Computed values

beta-Si$_3$N$_4$ (space group P6$_3$/m), $\mathrm{N_{Si}}$ defect, N↑ − N↓ equivalent to 0 μB at q = -1 and 1 μB at q = -2 / HSE (remark: such energies were too low in their lab check) / vertical emission energy for recombination of a conduction band electron with the defect in charge state -1: 1.71 eV / vertical electron photoionization energy of the defect in charge state -2: 3.88 eV / vertical emission energy for radiative hole capture at charge state -2: 1.89 eV / vertical optical ionization energy, hole to the valence band, initial charge state -1: 4.06 eV
PtAl$_2$ (space group Fm$\bar{3}$m), (311) facet, outer planes as cut: Pt/Al/Al/Pt at depths of 0.0/0.4/1.3/1.8 Å / rev-vdW-DF2 (remark: not checked against measurements) / WF: 4.49 eV
amorphous Al$_2$O$_3$ layer on a bixbyite-structured In$_2$O$_3$(001) substrate, added F atom (bonded to 2 In at 2.10 to 2.38 Å with an angle of 100°; 0.3 Å into the bixbyite In2O3 from the interface) at an O vacancy with added 2 F (charge 0; 0.8 Å into the amorphous Al2O3 from the interface) in a stack / r2SCAN ΔSCF on HSE06 geometries (remark: atoms' shifts narrowly missed their lab check; one small model of the interface; includes a wider rearrangement of the stack) / core-level F 1s binding energy (from the valence band maximum of bixbyite In2O3, calibrated to one measured line): 682.12 eV
ScAl7N8 (space group Cm), Ta on Al's site, an ordered alloy, on the 2a site with 4 N neighbours at a mean 1.91 Å / r2SCAN with HSE06 band edges / ZPL energy for hole capture by the +1 charge state: 3.36 eV / lattice reorganization energy λ (h⁺ capture, initial q = +1): 0.79 eV / mean phonon energy ħω for hole capture at q = +1: 82 meV / lower-bound Huang-Rhys factor for capture of a hole by the defect with charge +1: 9.6 / classical activation barrier to radiationless hole capture at a centre of charge +1: 2.10 eV / full width at half maximum of the emission band at 300 K for hole capture at charge +1: 0.62 eV
the transition state of the gas-phase reaction HfI4 + HOSiH2OSiH2OH → Hf(OSiH2OSiH2OH)I3 + HI, singlet path; second reactant: a molecular model of a pair of neighbouring silanols; surface modeled: silica / ωB97X-D3(BJ) (remark: another of the model's groups binds in the highest saddle, which may lie too low) / length of the breaking Hf–I bond: 3.04 Å / MBO(Hf–I) for the breaking bond: 0.51 / length of the breaking H–O bond: 1.49 Å / MBO(H–O) for the breaking bond: 0.16 / d(Hf–O) of the forming bond: 2.05 Å / BO_Mayer(Hf–O) of the forming bond: 0.76
bare (111)-oriented aluminum surface, C atom (in C8H10O2Ru; bonded to O and Ru; one of 2 alike) of the adsorbed product of the step Ru(dmbd)(CO)3 → Ru(dmbd)(CO)2* + CO* (dmbd = 2,3-dimethylbutadiene), θ = 0.91 nm⁻² / RPBE ΔSCF on r2SCAN+rVV10 geometries (remark: not checked against measurements; the product may have lower forms) / C 1s core-level shift (CLS), vacuum-referenced by adding the adsorbate-free surface's work function, from the C with bonded neighbors O and Ru in gaseous Ru(dmbd)(CO)$_3$: -2.30 eV
H at an interstitial site in amorphous In-Zn oxide (In:Zn = 2:1 at. ratio), sample mean / r²SCAN (remark: a learned potential made the glass; not checked against measurements; the RPA puts such levels lower in energy; some of its traps are shallow in r2SCAN, and may ionise in a larger cell) / depth of the thermodynamic transition level ε(+1/-1) below the CBM, using the most stable site for each charge: -1.04 eV
Al$_3$Sc (space group Pm$\bar{3}$m), antisite mixing between the sublattices, chemical long-range order 0.00 on a scale from 0 for random to 1 for ordered, stationary atoms, mean over directions / LDA + Kubo-Greenwood on PBEsol geometries (remark: not checked against measurements; the lattice partly rebuilt itself on relaxing; a cell changed shape, which a film might not allow) / ρ$_0$: 99.1 micro-ohm cm
monoclinic ZrO$_2$, $\mathrm{C_{i}}$ defect, charge +2, C1 symmetry, local vibrational mode: the 3rd highest of 3 / PBEsol at r2SCAN's lattice (remark: its lab check passed, but had no case like this; may lie within the host's longitudinal optical band) / ω$_{harm}$: 812 cm^-1
non-crystalline SiC hydrogenated to 42 at.% H (cell formula Si$_{40}$C$_{44}$H$_{60}$), reaction Si-CH3 + HF → Si-F + CH4 of one molecule with one Si-CH3 bond, at one 1.85 Å bond picked for a low transition state, with the attacked Si bonded to 4 C, and the leaving C to 3 H and 1 Si at angles of 105°, 111° and 116° to the bond, in the product / r2SCAN+rVV10 (remark: the glass is a bond-switching model) / distance between the attacked Si and the F of the molecule: 1.63 Å
amorphous SiBCN with 8% H (modelled as Si28B24N54C8H10), reaction B-C + H2O → B-OH + H-C of one molecule with one B-C bond, at one 1.42 Å bond picked for a low transition state, with the attacked B bonded to 1 N and 1 C, and the leaving C to 1 B and 2 Si at angles of 117° and 125° to the bond, before the molecule comes / r2SCAN+rVV10 (remark: the glass is a bond-switching model) / Bader charge on the attacked B atom: 2.06 e / QTAIM charge of the leaving C atom: -2.62 e
adlayer of Cp on Si-terminated ZrSi2(021) (axes c < a < b), slab cell with a surface area of 1.53 nm² / rev-vdW-DF2 / work function Φ at 4.6 nm⁻²: 3.96 eV / mean Bader partial charge summed over each adsorbate, at 4.6 adsorbates per square nanometer: -0.70 e / work function Φ at 5.2 nm⁻²: 4.04 eV / mean Bader partial charge summed over each adsorbate, at 5.2 adsorbates per square nanometer: -0.63 e
amorphous indium-zinc oxide (1:1 In:Zn), O atom (bonded to 4 In at 2.11 to 2.27 Å), defect-free, melt-quenched sample 4 / LAK on r2SCAN geometries (remark: such values missed their lab check; a learned potential made the glass) / oxygen-17 quadrupolar coupling C_Q: 0.94 MHz
H* + Ru(CH3)F4* → CH4* + RuF4* on Al-terminated RuAl(100) / harmonic transition-state theory on rev-vdW-DF2 (remark: this method missed its lab check on barriers; the saddle is only one stage's, and another may be higher; a much lower path may exist; DFT didn't follow the whole path) / log10 k$_{fwd}$ (s⁻¹ per site, unit coverages) at 200 °C: -2.2 / log10 k$_{fwd}$ (s⁻¹ per site, unit coverages) at 300 °C: 0.4 / log10 k$_{fwd}$ (s⁻¹ per site, unit coverages) at 400 °C: 2.3 / log10(k$_{rev}$/s⁻¹) at 300 °C, per site at unit coverages: -4.0
three-step thermal ALD of Ru on Ru(0001) with the pulse sequence Ru(acac)2(CO)$_2$–CH$_3$CH$_2$I–H$_2$, doses: 10 Pa for 2 s then 100 Pa for 10 s then 100 Pa for 10 s, with 5 s purges, acac: acetylacetonate / a mean-field microkinetic model on r2SCAN+rVV10//rev-vdW-DF2 (worse than guessing on published processes) (remark: this model missed its lab check; the model has no sink for the precursor's carbon, so any that stays limits growth; self-limited growth) / net Ru gain per ALD cycle at a substrate temperature of 300 °C: 1.4 atoms/nm² / net Ru gain per ALD cycle at a substrate temperature of 400 °C: 1.6 atoms/nm²
gas-phase reaction SiH3(NHMe) → SiH2 + MeNH2 / transition-state theory on ωB97M-V//PBE0-D3(BJ) (remark: not checked against measurements) / log10(k∞/s⁻¹) at 200 °C: -19.1 / log10(k∞/s⁻¹) at 300 °C: -13.4 / log10(k∞/s⁻¹) at 400 °C: -9.5
gaseous PtMe2(cod), name: (1,5-cyclooctadiene)dimethylplatinum / B2GP-PLYP-D3(BJ)//ωB97X-D3(BJ) (remark: not checked against measurements; more diffuse functions might bind the anion more; the ion is at best metastable; a dipole-bound anion wouldn't show in this basis) / AEA: -0.18 eV
hydrolytic Si–Br bond cleavage by aqueous acid (H$_3$O⁺) in the Si(SiH$_3$)$_3$–Br cluster model of halogen-etched Si, 3 additional explicit water molecules, 1 M etchant, associative mechanism / LC-ωPBE-D3(BJ)/SMD//B3LYP-D4 (remark: this method missed its lab check; probably too high, as the hydronium must stay beside the bond) / relative Gibbs energy of the intermediate adduct (25 °C, separated reactants taken as zero): 63.0 kJ/mol / free energy of the product complex with respect to the isolated reactants at 25 °C: 64.1 kJ/mol
MoF$_3$/MoSi$_2$(10$\bar{1}$1) (hexagonal phase, Si termination) / detailed balance with unit sticking on r2SCAN+rVV10//rev-vdW-DF2 (remark: the same calculation in rev-vdW-DF2 missed its lab check on binding energies; the surface itself rearranges; a bond is so stretched that an adsorbate may be little more than its pieces; some starts fell apart, so it may be short-lived) / log10 of the desorption rate constant in s⁻¹ at 200 °C: -21.9 / log10 of the desorption rate constant in s⁻¹ at 300 °C: -15.0 / log10 of the desorption rate constant in s⁻¹ at 400 °C: -10.2
low-density a-InGaZnO$_4$ model with ρ = 5.24 g·cm⁻³, metal with the most spin at an O vacancy holding one H (charge 0; with one electron trapped on metals) / LAK on r2SCAN geometries (remark: not checked against measurements; a learned potential made the glass; the isotropic part lacks core polarization; such forms are almost never the stable ones; most sites may ionize in a larger cell; some sites aren't minima in HSE06) / isotropic ⁶⁹Ga hyperfine coupling (mean over 5 sites where that is Ga): 1928 MHz / isotropic ⁶⁹Ga hyperfine coupling (lowest of 5 sites where that is Ga): 851 MHz / isotropic ⁶⁹Ga hyperfine coupling (highest of 5 sites where that is Ga): 4316 MHz / scatter (1σ) of the isotropic ⁶⁹Ga hyperfine coupling (over 5 sites where that is Ga): 1400 MHz
polar orthorhombic (Pca21) Hf0.5Zr0.5O2 with Ge on 6.25% of the cation sites, (001) film at 0% biaxial strain, one quasi-random Hf15Zr15Ge2O64 cell, uniform polarization reversal with the polar and spacer layers swapping roles / HSE06 on r2SCAN+rVV10 geometries (remark: not checked against measurements) / transition-state energy for polarization switching, relative to the initial polar state: 29.8 meV per formula unit
thermal ALD of CoSi2 on Si-terminated CoSi2(111) from Co2(CO)8, then SiH3CH3, doses: 10 Pa for 2 s then 100 Pa for 10 s, with 5 s purges / a mean-field microkinetic model on optB88-vdW//rev-vdW-DF2 (worse than guessing on published processes) (remark: this model missed its lab check; growth from the precursor alone may be false; the model has no sink for the precursor's carbon, so any that stays limits growth; saturation is unsure, as dense layers rebuild the surface; unlimited, CVD-like growth from an endless supply of gas, with solid C favoured) / net Co gain per ALD cycle at a substrate temperature of 400 °C: 2.2 atoms/nm² / net Si gain per ALD cycle at a substrate temperature of 400 °C: 4.4 atoms/nm²
amorphous SiO$_2$ with 4.1×10¹⁴ OH/cm², TiCl4 adsorbed on a full inhibitor layer of acetic acid (bound by AcOH + OH* → C2H3O2* + H2O; 3.4 per nm²), in-plane cell area 1.45 nm² / optB88-vdW//r2SCAN+rVV10 (remark: not checked against measurements; one patch of a glass that a learned potential made; the slab has a lower form) / non-dissociative adsorption energy (negative if bound): -0.88 eV
polar dissociation of an isolated NbCl$_5$(CO) molecule to NbCl$_5$⁻ and CO⁺ by electron impact / PBE0-D3(BJ)//ωB97X-D3(BJ) (remark: not checked against measurements) / E$_{th}$ (thermochemical, 0 K): 11.21 eV